According to hybrid DFT (HSE06), Hf2RhAu3(110) (space group P4mm, #99) (4.9 Å thick film) (remark: doubtful) has an average DOS within approximately ±0.2 eV of the Fermi level of 0.447 states/eV per atom. According to DFT (LDA), YNiCuZn (space group R3m, #160) has an average DOS within approximately ±0.2 eV of the Fermi level of 0.573 states/eV per atom and a Fermi-surface average of v_F of 5.149 10⁵ m/s. According to r2SCAN+rVV10, a sheet of Hf3ZrSeTe7 (space group Cm, #8) (thickness 1 layer) has an average DOS within approximately ±0.2 eV of the Fermi level of 0.143 states/eV per atom. According to DFT (r2SCAN), the (11-20) surface of Ti2Co2NiSi4 (space group P-3m1) (7.6 Å film) has an average DOS within approximately ±0.2 eV of the Fermi level of 0.608 states/eV per atom. According to hybrid DFT (HSE06), Mn2FeSn(110) (space group F-43m, #216) (4.2 Å thick film) has an average DOS within approximately ±0.2 eV of the Fermi level of 0.292 states/eV per atom, a spin polarization ratio near the Fermi energy of -17.36 % and a maximum local spin moment of 4.340 Bohr magnetons. According to DFT (r2SCAN), Ti5Sb(100) (space group Cmmm, #65) (12.0 Å thick film) has an average DOS within approximately ±0.2 eV of the Fermi level of 1.162 states/eV per atom. According to hybrid DFT (HSE06), Co2NiB(110) (space group I-4, #82) (11.8 Å thick film) (remark: doubtful: the cells may differ in a second way, such as a distortion that only some of them made, so their differences needn't come from the stated change) has an average DOS within approximately ±0.2 eV of the Fermi level of 0.145 states/eV per atom and a spin polarization ratio near the Fermi energy of 68.26 %. At the hybrid DFT (HSE06) level, Zr4TaC4(100) (space group I4/m, #87) (10.9 Å thick film) shows an average DOS within approximately ±0.2 eV of the Fermi level of 0.367 states/eV per atom.